Simulation summary

Formula & Space group & Case & Functional & Remark & Result \\
\hline
Mg-substituted m-phase ZrO$_2$ (P21/c) with a Mg cation fraction of 3.12% and a compensating O-vacancy fraction of 1.56% & - & zero stress, one Zr$_{31}$MgO$_{63}$ special quasirandom structure (SQS) & r2SCAN+rVV10 & not checked against measurements & energy relative to the polar Pca21 phase -33.8 meV per formula unit \\
(101) surface of α-cristobalite SiO$_2$ with a single-silanol density of 4.9 nm⁻² & - & N atom (in a molecule with no bond to the surface; bonded to H and 2 C; donating an H bond to O) of intact adsorbed imidazole, adsorbed at a surface density of 0.61 × 10¹⁴ per cm² & r2SCAN ΔSCF on r2SCAN+rVV10 geometries & its lab check passed, but had no case like this & core-level N 1s binding energy (from the vacuum level of the adsorbate-free surface, calibrated to one measured line) 406.26 eV \\
F$_2$ adsorbed on the Mo(110)(2×1)-O surface with O in threefold hollows at 1/2 ML & - & coverage 0.89 per nm², reacted: split into 2 × F (on Mo), 1 F-F bond opened & vdW-DF2 & - & shortest bond from adsorbate F to surface Mo 2.16 Å \\
InGaZnO$_4$ (indium gallium zinc oxide) & P2/m & Pt$_{\mathrm{Ga}}$ center, Ga and Zn ordered in rows, charge +1, atom: O with 1 Pt at 1.97 Å, 2 Zn at 2.03 to 2.06 Å and 1 Ga at 2.19 Å, 2.0 Å from the defect & r²SCAN & - & Bader charge of O (ground state) -1.00 e \\
gaseous RhI(CO)3 & - & name: tricarbonyliodorhodium & B2GP-PLYP-D3(BJ)//ωB97X-D3(BJ) & not checked against measurements & vertical ionization energy 8.67 eV; adiabatic ionization energy 8.91 eV; adiabatic electron affinity 1.86 eV \\
Si (elemental silicon) & Fd$\bar{3}$m & In_Si at the (111) extrinsic stacking fault, q = 0, impurity together with the carrier it contributes, as at high dopant concentration & r2SCAN (VASP) & - & relaxation volume (far from the fault) 11.4 Å³ \\
a-Si:H with 10 at.% H (H$_{12}$Si$_{108}$ model) & - & one HF molecule, at one cell's bottleneck, in a ring of 11 Si atoms, centred 1.46 Å from the nearest atom of the undisturbed glass, closest contact H to H 1.22 Å, at the transition state & r2SCAN+rVV10 & a learned potential made the glass; for the intact gas, which may also react with the glass; a lower path may be missing & Bader charge of the molecule -0.17 e; bond length in the molecule 0.994 Å; largest displacement of an atom of the glass 0.69 Å; strain energy of the glass 0.51 eV \\
gas-phase dissociative ionization e⁻ + GeMe2F2 → GeMe2F⁺ + F + 2 e⁻ & - & - & B2GP-PLYP-D3(BJ)//ωB97X-D3(BJ) & not checked against measurements & thermochemical threshold energy at 0 K 12.72 eV \\
beta-Ga2O3 & C2/m & interstitial Cu, charge +1 & GGA-PBEsol & - & on-site force constant of Cu (softest direction) 2.0 eV/Å²; on-site force constant of Cu (intermediate direction) 6.0 eV/Å²; on-site force constant of Cu (stiffest direction) 36.0 eV/Å² \\
Zn$_2$SiO$_4$ in the amorphous state & - & reaction Si-O + H2O → Si-OH + H-O of one molecule with one Si-O bond, for cleavage of one typical Si–O bond of length 1.65 Å, Si center bound to 4 O, departing O bound to 1 Si and 2 Zn, angles at O of 117° and 134° to the bond & r2SCAN on r2SCAN+rVV10 geometries & not checked against measurements; a learned potential made the glass; other bonds change too; the search is unsure in glasses with a metal & energy of the molecule beside the bond before it reacts (relative to the free gas and the empty glass) -0.39 eV \\
NiAl (nickel monoaluminide) & Pm$\bar{3}$m & unsupported nanowire of diameter 2.14 nm with its axis along [100], made, 88-atom Al$_{44}$Ni$_{44}$ repeat unit & RPBE on rescaled r2SCAN geometries & not checked against measurements & excess energy over the bulk crystal (0 K) 0.257 eV/atom; excess energy per nominal surface area (0 K) 1.81 J/m² \\
CHCCH* dissociation into CHC* and CH* on Ir(111) & - & - & rev-vdW-DF2 & - & C-C distance in the transition state (breaking bond) 1.96 Å; magnitude of the transition state's imaginary frequency (rigid slab) 617 cm-1; net Bader charge on the adsorbate in the transition state -0.61 e; zero-point correction to the forward barrier -0.08 eV \\
amorphous Al$_2$O$_3$ (7.2 OH/nm²) & - & etch step *Al + *OH + HF(g) + NH3(g) → *Al-F + H2O(g) + NH3(g) (HF turning OH into H2O, with NH3 as the proton's relay), 1.11 nm² surface cell & RPBE//r2SCAN+rVV10 & not checked against measurements; one patch of a glass that a learned potential made; other bonds change too; the surface is metastable, as it has a lower form & reaction energy (from the separated reactants to the separated products, at the best site found) -0.75 eV \\
180-degree domain wall lying in (010) in ferroelectric Pca21 HfO$_2$ & - & tetragonal distortion pattern preserved, polar layers offset by half a unit cell, strain perpendicular to the polar axis of 0% along a and -3% along b & r2SCAN+rVV10 & not checked against measurements & wall energy 501.9 mJ/m²; barrier for the whole wall to move one step (with oxygen staying in its cation tetrahedron) 94.7 mJ/m²; field that removes the barrier for the whole wall to move at 0 K (with oxygen staying in its cation tetrahedron) 4.6 MV/cm; change in polarization across the wall (with oxygen staying in its cation tetrahedron) 118.8 μC/cm²; expansion across the wall 13 pm \\
CF3 adsorbed on TiN(111), with a full layer of NH in the places of the next N & - & coverage 1.08 per nm², intact & vdW-DF2 & an idealized termination; a bond of the surface opens & shortest bond from adsorbate C to surface N 1.34 Å \\
dissociative electron capture by gaseous TeHF to give TeF + H⁻ & - & - & CCSD(T)//ωB97X-D3(BJ) & not checked against measurements & thermochemical threshold energy at 0 K 1.91 eV \\